Simulation summary

r2SCAN gives Y3Au4Ge2Si2 (space group Immm) an electron occupation of the 4p subshell per germanium atom of 3.1, an E_F-referenced center of mass of the occupied Ge 4p partial DOS of -3.29 eV, an electron occupation of the 3p subshell per silicon atom of 3.2 and an E_F-referenced center of mass of the occupied Si 3p partial DOS of -3.90 eV.

r2SCAN gives YPtAuGa2 (space group P4/nmm) an intraband plasma frequency of 5.16 eV, a root mean square (RMS) electron velocity on the Fermi surface of 6.61 ×10⁵ m/s, a product of resistivity and mean free path of 12.8 ×10⁻¹⁶ Ω m², an ω_p,min of 3.27 eV, a largest principal value of ω_p of 5.88 eV and a product of resistivity and electron mean free path along the most favourable axis of 9.89 ×10⁻¹⁶ Ω m².

r2SCAN predicts that Ca3In2Ge3O12 (space group Ia-3d) has a nearest-neighbour bond length d(Ge–O) of 1.77 Å, a nearest-neighbour bond length d(In–O) of 2.15 Å and a nearest-neighbour bond length d(Ca–O) of 2.43 Å.

r2SCAN gives Mg4PtAu (space group P4/mmm) a ρλ figure of merit along the worst transport axis of 13.3 ×10⁻¹⁶ Ω m².